First-principles data

Calculations on AlNiAuTi in F-43m, #216 with DFT-r2SCAN yield an electronic density of states near the Fermi level (within about 0.2 eV) of 0.610 states/eV per atom, an average v_F of 4.008 10⁵ m/s, a free-carrier plasma energy averaged over all directions of 4.499 eV and a ρ_0λ averaged over transport directions of 11.19 10⁻¹⁶ Ω m².
Calculations on Cu2In4Ni in I4/mmm, #139 with DFT-PBEsol yield a K_0 of 93 GPa.
With HISS, we obtain for TiNbCN in P2/m, #10 an electronic density of states near the Fermi level (within about 0.2 eV) of 0.255 states/eV per atom.
Calculations on Sc5Y3O4 in C2, #5 with DFT-PBEsol yield an average volume per atom of 16.8 A^3/atom.
With DFT-r2SCAN, we obtain for MgRhZn in Pm a formation energy from the elements of -0.42 eV/atom.
With DFT-HSE06, we obtain for MgZnS2 in Cm a theoretical band-gap energy of 3.82 eV.
Calculations on SrLiAs in P-6m2, #187 with SCAN yield a theoretical lowest direct band-gap energy E_dir of 1.320 eV.
Calculations on Ga5AlCo4Rh2 in I4/mmm, #139 with SevenNet-l3i5 (machine-learned potential) yield an arithmetic mean of the Voigt and Reuss shear moduli of 44.40 GPa, an E_Hill of 123.6 GPa, an elastic constant C11 of 259.0 GPa, an elastic constant C12 of 124.8 GPa, an elastic constant C13 of 179.8 GPa and an elastic constant C33 of 237.9 GPa.
With DFT-r2SCAN, we obtain for AlGaY3N5 in R3m, #160 an electron effective mass of 0.24 m_e.
Calculations on AlNaSe2 in C2/c, #15 with MS2 (remark: doubtful: it includes the strain energy of another functional's geometry) yield a formation energy from the elements of -1.12 eV/atom.
Calculations on ZnPSeS2 in P-1, #2 with r2SCAN+D3(BJ) yield a formation energy from the elements of -0.52 eV/atom.
With AM05, we obtain for monoclinic CaGe2O5 a theoretical lowest direct band-gap energy E_dir of 2.855 eV.
Calculations on SnCdCu2Te4 in I-42m, #121 with PET-OMAD-S (machine-learned potential) yield an average volume per atom of 29.6 A^3/atom.
Calculations on trifluoroarsine (AsF3) in Ama2, #40 with rVV10 yield an average volume per atom of 16.1 A^3/atom.
With DFT-r2SCAN, we obtain for Ti6SeO5 in P-62m, #189 an a-axis length of 5.082 Å, a cell parameter along the c axis of 5.836 Å, a theoretical density of 5.675 g/cm3, an average nearest-neighbour interatomic distance of 2.197 Å, a shortest O nearest-neighbour distance of 2.155 Å and a maximum distance from O to its first-shell neighbors of 2.294 Å.
With DFT-HSE06, we obtain for germanium disulphide (GeS2) in Pna21, #33 (lattice fixed to that of SiS2) a theoretical lowest direct band-gap energy E_dir of 3.508 eV.